According to r2SCAN+U+rVV10, Mn(OH)Cl in Pmn2$_{1}$ has a decomposition energy ΔE$_{d}$ (compound minus competing phases) of 31 meV/atom. Experimentally, CsAgCl2 (Cmcm) has an optical gap of 4.38 eV (powder, indirect, microcrystals grown with NaCl additive (Na/Ag = 0.5), Tauc plot). According to DD-r2SCANH with spin-orbit coupling, CsAgCl$_{2}$ in I$\bar{4}$2d has a calculated bandgap energy of 5.13 eV. At the r2SCAN+rVV10 level, Tl2PdSnS4 in I4/mcm shows a formation energy from the elements of -0.48 eV/atom. According to r2SCAN, chlorine pentafluoride in Pnma has a magnetization M of 0.00 μB per atom. At the r2SCAN+rVV10 level, Sr$_{3}$P$_{4}$ in Fdd2 shows a crystallographic density D$_{x}$ of 3.56 g cm⁻³, a decomposition energy ΔE$_{d}$ (compound minus competing phases) of -21 meV/atom and a cohesive energy (E$_{coh}$) of 4.02 eV/atom. According to r2SCAN, SrNBr in C2/m has a formation energy from the elements of -1.44 eV/atom. At the r2SCAN level, Mg$_{7}$TaN$_{2}$ in P$\bar{6}$m2 shows an atomic volume of 17.1 Å³ per atom. According to r2SCAN, EuNiO$_{2}$ in P4/mmm has a magnetization M of 1.45 μB per atom. At the r2SCAN+rVV10 level, K$_{2}$CrBr$_{4}$ in Cmce shows a crystallographic density D$_{x}$ of 3.40 g cm⁻³, a decomposition energy ΔE$_{d}$ (compound minus competing phases) of 11 meV/atom and a cohesive energy (E$_{coh}$) of 3.19 eV/atom. At the r2SCAN+rVV10 level, K$_{2}$CuPdCl$_{6}$ in P2$_{1}$/m shows an atomic volume of 29.7 Å³ per atom. According to PBE, Ta$_{2}$VO$_{6}$ in P4$_{2}$/mnm has a maximum on-site magnetic moment of 1.89 μ_B, a magnetisation μ$_{0M}$ of 0.00 T and a lowest energy among non-FM spin configurations, referenced to FM of -33 meV per magnetic atom. At the r2SCANh level, BaCuSF in P4/nmm shows a magnetization M of 0.00 μB per atom. At the r2SCAN level, AcSiO2N in P21 shows a formation energy from the elements of -2.78 eV/atom. According to PBE, Zr2TaC3 in Immm has a crystallographic density D$_{x}$ of 8.96 g cm⁻³, a decomposition energy ΔE$_{d}$ (compound minus competing phases) of 10 meV/atom, a cohesive energy (E$_{coh}$) of 8.15 eV/atom and a D(E$_{F}$) of 0.25 per eV per atom. According to r2SCAN, LaZnSn in P63mc has a magnetization M of 0.00 μB per atom. At the r2SCAN+D4 level, Zr$_{2}$TiSe$_{6}$ in P$\bar{3}$m1 shows a magnetization M of 0.00 μB per atom. At the r2SCAN level, Li4NiN2 in Immm shows a formation energy from the elements of -0.41 eV/atom. According to r2SCAN, LuTiGe in I4/mmm has an atomic volume of 20.0 Å³ per atom. At the PBE force theorem level, Co3V3O8 in R-3m (transition: Curie) shows a Curie–Weiss temperature from the magnetic force theorem of -441 K and a spin-wave bandwidth (magnetic force theorem) of 561 meV. At the PBE level, SrLuCuTe$_{3}$ in Cmcm shows an atomic volume of 29.4 Å³ per atom. According to PBE, Ti$_{5}$Te$_{3}$ in P6$_{3}$/mcm has a crystallographic density D$_{x}$ of 6.72 g cm⁻³, a decomposition energy ΔE$_{d}$ (compound minus competing phases) of 195 meV/atom, a cohesive energy (E$_{coh}$) of 4.59 eV/atom and a D(E$_{F}$) of 0.74 per eV per atom. According to r2SCAN, CsMnP in P4/nmm has a maximum on-site magnetic moment of 3.79 μ_B, a magnetisation μ$_{0M}$ of 0.00 T, an unsigned degree of spin polarisation at E$_{F}$ of 0.0 % and a lowest energy among non-FM spin configurations, referenced to FM of -368 meV per magnetic atom. At the r2SCAN+U level, CdMnV$_{2}$O$_{6}$ in C2/m shows a calculated bandgap energy of 1.96 eV. At the r2SCAN level, CuCd$_{2}$InSe$_{4}$ in I$\bar{4}$2m shows a crystallographic density D$_{x}$ of 5.60 g cm⁻³, a decomposition energy ΔE$_{d}$ (compound minus competing phases) of 9 meV/atom and a cohesive energy (E$_{coh}$) of 2.97 eV/atom. According to diffusion Monte Carlo on cohesion (with LDA's fixed nodes), Be$_{6}$AsP$_{3}$ in P4$_{2}$/nmc has a cohesive energy E$_{coh}$ from diffusion quantum Monte Carlo of 3.57 eV/atom. At the r2SCAN+rVV10 level, Rb$_{2}$Te$_{3}$ in Pnma shows an energy released on O$_{2}$ uptake of 3.80 eV per molecule and an O$_{2}$ mass uptake (step 1) of 4.3 %. At the r2SCAN level, Tl$_{2}$HgPdF$_{6}$ in Fm$\bar{3}$m shows a maximum on-site magnetic moment of 1.30 μ_B, a magnetisation μ$_{0M}$ of 0.00 T and a lowest energy among non-FM spin configurations, referenced to FM of -73 meV per magnetic atom. According to r2SCAN, CsPb in P4$_{2}$/nmc has an atomic volume of 51.3 Å³ per atom. According to r2SCAN, W$_{2}$FeCoSi$_{2}$ in Ama2 has a formation energy from the elements of -0.28 eV/atom. At the PBE level, Mg9S8F2 in R-3m shows a crystallographic density D$_{x}$ of 2.68 g cm⁻³, a decomposition energy ΔE$_{d}$ (compound minus competing phases) of 37 meV/atom and a cohesive energy (E$_{coh}$) of 3.85 eV/atom. At the r2SCAN level, SrMn$_{2}$P$_{2}$F in I4/mmm shows a crystallographic density D$_{x}$ of 4.13 g cm⁻³, a decomposition energy ΔE$_{d}$ (compound minus competing phases) of 38 meV/atom, a cohesive energy (E$_{coh}$) of 4.31 eV/atom and a D(E$_{F}$) of 0.06 per eV per atom. At the r2SCAN+rVV10 level, Zn$_{5}$(ClO$_{4}$)(NO$_{3}$)$_{9}$ in P1 shows an incompressibility of 19 GPa.